- SiC2N4 [#224], +2.4% biaxial strain parallel to (111): GW (G0W0@HSE06) calculated electronic band gap 6.98 eV
- Fe3Mn2Ni5 [#156]: MACE-MPA-0 (machine-learned potential) ΔE_f 0.02 eV per atom
- BiNi2GaO6 [#146]: r2SCAN+rVV10 magnetic moment 0.20 μB/atom
- CrSiO3 [#51], parallel spin configuration: DFT (LDA) (remark: doubtful: it relaxed to a cell whose proportions differ from the given one's by over 8%) cell volume per atom 11.2 A^3/atom
- Ti3MoC3N [#160], -0.75% biaxial strain parallel to (10-10): DFT-r2SCAN a-axis length 3.047 angstrom, c-axis lattice parameter 29.69 angstrom, mass density 6.079 g/cm3, avg. NN distance r_NN 2.133 angstrom, d_min(C–first shell) 2.112 angstrom, maximum distance from C to its first-shell neighbors 2.168 angstrom
- ZrIr2SiGe [#107], uniaxially strained by -4.5% along [001]: SOGGA11 density of electronic states g(E) within roughly 0.4 eV on either side of the Fermi level 0.419 states/eV per atom, strain energy per atom 28.92 meV/atom, uniaxial stress (tension positive) -12.59 GPa
- bismuth sulfide (Bi2S3) [#159], -1.6% biaxial strain parallel to (0001): DFT-r2SCAN calculated smallest direct gap 1.160 eV; vs measured: Bi2S3 (Pnma): smallest direct gap 1.7 eV (electrodeposited film)
- Fe6Si [#166]: MACE-MPA-0 (machine-learned potential) second-order elastic constant C44 73.57 GPa, Hill-averaged Poisson ratio 0.301, speed of sound (longitudinal, polycrystalline) 6.298 km/s, transverse sound velocity v_t of the polycrystalline aggregate 3.360 km/s, Debye temperature Θ_D from the average sound velocity 495.0 K
- MoAg4 [I4/mmm], on the lattice of MoPt4: DFT-HSE06 calculated electronic band gap 0.00 eV
- VIrGe [#111], cell parameters taken from TaIrGe: DFT-HSE06 calculated smallest direct gap 0.876 eV
- ordered Hf0.5Zr0.5As0.5P0.5 [#187]: HISS cell volume per atom 18.8 A^3/atom
- SrLaRu2Si2 [#99]: DFT-HSE06 incompressibility 44 GPa
- Zr4Co5Ag3Sn4 [P-43m]: DFT-r2SCAN (remark: doubtful) magnetic moment 0.29 μB/atom
- TaWV2C4 [#12]: HSE03 cell volume per atom 9.7 A^3/atom
- Hf5CrN6 [#12]: r2SCAN+rVV10 (remark: not the ground state) magnetic moment 0.22 μB/atom
- Mg2GeS4 [#164], cell parameters taken from Mg2SiS4: DFT-PBEsol second-order elastic constant C13 39.03 GPa, second-order elastic constant C33 151.8 GPa, second-order elastic constant C44 29.21 GPa, Hill-averaged Poisson ratio 0.303, speed of sound (longitudinal, polycrystalline) 5.755 km/s, transverse sound velocity v_t of the polycrystalline aggregate 3.060 km/s